Simulation summary

SnNb₃B₂ (P6₃/mmc, #194) by r2SCAN => CIE 1976 lightness 76, CIELAB a* (+ red, − green) -2, CIELAB b* 3, CIELAB chroma 3
In₂CdNa (Cmcm, #63) by r2SCAN => CIE 1976 lightness 86, CIELAB a* (+ red, − green) 0.00, CIELAB b* -1, CIELAB chroma 1